Computed values

PBEsol gives Ag3BiS4 in I-42m an average volume per atom of 24 A^3/atom.

r2SCAN predicts that Al$_{6}$P$_{5}$Sb in P3m1 has an average volume per atom of 22 A^3/atom.

HSEsol+SOC gives the Pt-Au-In compound PtAu$_{2}$In in I-4m2 an average volume per atom of 17 A^3/atom.

r2SCAN+SOC predicts that In$_{4}$PbS$_{3}$ (indium lead sulfide) in I4/mmm has an average volume per atom of 24 A^3/atom.